Simulation summary

Formula & Symmetry & System & Functional & Remark & Density of states within about 0.4 eV of the Fermi level [states/eV per atom] \\
\hline
C15 ZrV₂ & Fd3̄m & - & DFT-PBE & doubtful & 1.829 \\
fluorite-type cobalt disilicide & - & substitutional Al impurity at the Si site, 1 in every 16 substituted & optB88-vdW & - & 0.388 \\
orthorhombic WMoTe₄ & Pmn2₁ & - & PBE+D3(BJ) & - & 0.328 \\
cubic Laves phase Mg₂La & - & substitutional Ag impurity at the Mg site, 1 in every 16 substituted & DFT-r2SCAN & - & 0.861 \\